Computed values

Calculations on ZnAgPt2 (P4/mmm, #123) (at 6 GPa) with r2SCAN (remark: doubtful) yield a mean Fermi velocity of 10.20 10⁵ m/s.
Calculations on CaBa (P-3m1, #164) with HSE06 (remark: doubtful) yield a mean Fermi velocity of 2.978 10⁵ m/s.
With r2SCAN, we obtain for GaCuSc2 (P4/mmm, #123) (remark: doubtful) a mean Fermi velocity of 3.614 10⁵ m/s.
With HSE06, we obtain for Bi3Sn (Pmm2, #25) (remark: doubtful) a mean Fermi velocity of 8.537 10⁵ m/s.